{"formula": "Ru(10-12) GB", "xc": "LDA (CP2K, unrelaxed, basis: double-ζ polarised, mesh ang: 28, transmission mesh ang: 130)", "specific resistance γR [fΩ m²]": 0.554}
{"formula": "Σ5(310) grain boundary in Cu (structure 2)", "xc": "LDA (SIESTA, unrelaxed, basis: double-ζ polarised, mesh ang: 28, transmission mesh ang: 130)", "specific resistance γR [fΩ m²]": 0.207}
{"formula": "Ru (11-21) grain boundary with S at interstitial site 1 and O at interstitial site 3", "xc": "LDA (CP2K, on a learned potential's structure, grid ry: 600, mesh ang: 28, transmission mesh ang: 130)", "specific resistance γR [fΩ m²]": 0.982}
{"formula": "Σ7 (123) coincidence site lattice (CSL) boundary of molybdenum", "xc": "LDA (SIESTA, unrelaxed, basis: single-ζ polarised, mesh ang: 28, reach ang: 9, transmission mesh ang: 130)", "specific resistance γR [fΩ m²]": 0.687}
{"formula": "a Σ3(112) grain boundary in Co with N in hole 1", "xc": "r²SCAN (our DFT code, mesh ang: 32, transmission mesh ang: 130)", "specific resistance γR [fΩ m²]": 0.962}
{"formula": "Σ9(221) GB in rhodium with B (site 1), N (site 2) and S (site 3) interstitials", "xc": "r²SCAN (CP2K, on a learned potential's structure, mesh ang: 40, transmission mesh ang: 220)", "specific resistance γR [fΩ m²]": 0.792}
{"formula": "Ru (10-15) GB with O_i (site 1) + C_Ru (loose site) + S_Ru (tight site)", "xc": "LDA (CP2K, on a learned potential's structure, grid ry: 600, mesh ang: 28, transmission mesh ang: 130)", "specific resistance γR [fΩ m²]": 0.94}
{"formula": "a Σ17(410) grain boundary in Mo with O in hole 1 and S for its tight atom", "xc": "LDA (CP2K, on a learned potential's structure, f shell: True)", "specific resistance γR [fΩ m²]": 0.99}